DFT results

Calculations on the band of the symmetric Ru-C stretch of CH bonded to two C and Ru (one mode per cell) at the reacting site before the step O-Ru(C5H5)* + HCOOH → O-Ru(O2CH)* + CpH (earlier: RuCp2 binds at O-H and loses Cp as CpH) on α-cristobalite SiO2(101) slab bearing 4.9 single silanols (≡Si-OH) per square nanometer of surface (1.6 nm² cell) with r2SCAN+rVV10 (remark: such values missed their lab check in r2SCAN+rVV10; less sure, as it couples to atoms that were held) yield a harmonic normal-mode frequency of 432 1/cm and a harmonic wavenumber ν̃ of the deuterated analogue (D instead of H) of 408 1/cm.